- IGZO (InGaZnO4) [P2/m], H–N defect pair (H_i–N_O), Ga and Zn ordered in rows, charge 0, on the O site with 2 Ga at 1.90 Å and 2 Zn at 1.99 to 2.34 Å, atom: Zn with 4 O at 1.95 to 2.29 Å and 1 N at 2.01 Å, 2.0 Å from the defect: PBEsol ΔSCF on r²SCAN geometries (remark: such values missed their lab check, which had only other elements) Zn 2p binding energy shift with respect to the pristine bulk -0.08 eV